Simulation summary

Within MACE-MPA-0 (machine-learned potential), a V_Mg⁰ center in MgCaSi in Pnma, no. 62 (24-atom cell, from the pure elements) is found to have a ΔE_f of 1.54 eV.

Within PET-MAD-S 1.6 (machine-learned potential), a neutral Au vacancy in NaAu2 in Fd-3m (24-atom cell, Na-rich) is found to have a ΔE_f of 0.30 eV.

Within PBE, a V_Nb⁰ center in ferroelectric NbLiO3 in R3c, no. 161 (40-atom cell, from the pure elements) is found to have a ΔE_f of 16.67 eV.

A neutral O vacancy (next to 3 Cd and 1 Mg) in Mg2CdZnO4 in P3m1 (32-atom cell, from the pure elements) was studied in MACE-MPA-0 (machine-learned potential), where its ΔE_f equals 2.73 eV.

Within r2SCAN, a V_Bi⁰ center (site 3 of 3) in Ca2Mg4AsBi3 in P3m1, no. 156 (30-atom cell, from the pure elements) is found to have a ΔE_f of 3.26 eV.

A neutral P-on-Ga antisite (next to 3 As and 1 P) in Ga8PAs6Sb in Pmm2 (32-atom cell, from the pure elements) was studied in PBE+D4 (remark: doubtful: it includes the strain energy of another functional's geometry), where its ΔE_f equals 2.40 eV.

A neutral C vacancy in LaCo2C2 in I4/mmm (25-atom cell, from the pure elements) was studied in r2SCAN (remark: doubtful: it includes the strain energy of another functional's geometry), where its ΔE_f equals 0.80 eV.

Within MACE-MPA-0 (machine-learned potential), a neutral O vacancy (site 9 of 10) in YScSiO5 in C2 (32-atom cell, from the pure elements) is found to have a ΔE_f of 6.21 eV.

Within PBE, a S_Se⁰ center in SnSeS in Imma, no. 74 (24-atom cell, from the pure elements) is found to have a ΔE_f of -0.01 eV.

Within MS2, a V_Se⁰ center (site 1 of 3) in WTaSSe3 in P3m1, no. 156 (24-atom cell, from the pure elements) (remark: doubtful: it includes the strain energy of another functional's geometry) is found to have a ΔE_f of 2.54 eV.

Within PBEsol, a V_Hf⁰ center in ordered Hf0.5Ti0.5O2 in P2_12_12, no. 18 (24-atom cell, from the pure elements) is found to have a ΔE_f of 16.96 eV.

A N_i⁰ center in FePt3 in P4/mmm, no. 123 (32-atom cell, Pt-rich) was studied in PBE, where its ΔE_f equals 2.89 eV.

A neutral Te vacancy in Ge4SSe2Te in Pm (32-atom cell, from the pure elements) was studied in SevenNet-l3i5 (machine-learned potential) (remark: doubtful: it includes the strain energy of another functional's geometry), where its ΔE_f equals 1.25 eV.

A V_Sb⁰ center (next to 6 Se) in a sheet of Sb2Se2Te (under -1.5% of biaxial strain in its plane, 35-atom cell, from the pure elements) was studied in WC (remark: doubtful: it includes the strain energy of another functional's geometry), where its ΔE_f equals 2.18 eV.

A V_In⁰ center (site 3 of 3) in In6P3As2Sb in P-4m2, no. 115 (24-atom cell, from the pure elements) was studied in WC (remark: doubtful: it includes the strain energy of another functional's geometry), where its ΔE_f equals 3.50 eV.

Within MACE-MPA-0 (machine-learned potential), a neutral Mg vacancy in Sc2MgO4 in Fd-3m (28-atom cell, from the pure elements) is found to have a ΔE_f of 7.99 eV.

Within PBE, a Te_S⁰ center in ordered Cd0.5Hg0.5S0.5Te0.5 in P3m1, no. 156 (36-atom cell, from the pure elements) is found to have a ΔE_f of -0.01 eV.

Within MACE-MPA-0 (machine-learned potential), a Vac_Si⁰ center (site 2 of 3) in VSi3C4 in P3m1, no. 156 (32-atom cell, from the pure elements) is found to have a ΔE_f of 5.71 eV.

Within PET-OMat-S (machine-learned potential), a Mo_Se⁰ center in MoSSe in P-6m2, no. 187 (24-atom cell, from the pure elements) (remark: doubtful: it includes the strain energy of another functional's geometry) is found to have a ΔE_f of 4.55 eV.

Within PBEsol+D3(BJ), a neutral Mg vacancy (site 2 of 2) in Mg2GeSiN4 in P21 (32-atom cell, from the pure elements) (remark: doubtful: it includes the strain energy of another functional's geometry) is found to have a ΔE_f of 7.05 eV.

Within PBEsol, a V_Sn⁰ center in SnSi5C6 in P3m1, no. 156 (48-atom cell, from the pure elements) (remark: doubtful: it includes the strain energy of another functional's geometry) is found to have a ΔE_f of 3.71 eV.

A V_Ag⁰ center in AgPt3 in Cmmm, no. 65 (under +0.5% of biaxial strain in the (110) plane, 32-atom cell, Pt-rich) was studied in r²SCAN+SOC (remark: doubtful: it includes the strain energy of another functional's geometry), where its ΔE_f equals 0.82 eV.

Within PET-OMAD-S (machine-learned potential), a V_N⁰ center (next to 2 Al and 4 Sc) in ordered Sc0.75Al0.25N in C2/m, no. 12 (48-atom cell, from the pure elements) is found to have a ΔE_f of 3.52 eV.

A Mo_Al⁰ center in AlMoTi2 in Fm-3m, no. 225 (32-atom cell, from the pure elements) was studied in LDA (remark: doubtful: it includes the strain energy of another functional's geometry), where its ΔE_f equals 0.54 eV.